Calculated properties

* (110)-oriented VFeGa surface (I4mm), d_slab = 18.1 Å: MACE-MPA-0 (machine-learned potential) surface energy 1.8 J/m²